{"formula": "ZrSnF₆", "case": "isolated sheet, -0.5% in-plane biaxial strain", "xc": "HSE06@PBE", "VBM depth below vacuum [eV]": 7.78}
{"formula": "SnTeO4", "sg": "Cmmm", "xc": "PBE0@PBE", "computed lowest direct band-gap energy E_dir [eV]": 3.395}
{"formula": "Co₉NbTaTi", "sg": "P4mm, no. 99", "case": "biaxially strained by +2% in the (001) plane", "xc": "MS2", "volume per atom [Å3/atom]": 11.7}
{"formula": "MnMo", "sg": "Cmmm, no. 65", "case": "+1% uniaxial deformation along [100], cell otherwise fixed", "xc": "DFT (LDA)", "electronic density of states near the Fermi level (within about 0.2 eV) [states/eV per atom]": 1.068, "average electron speed at the Fermi level [10⁵ m/s]": 4.067, "spin polarization near EF [%]": 39.91, "highest spin magnetic moment among all atomic sites [μ_B]": 1.411}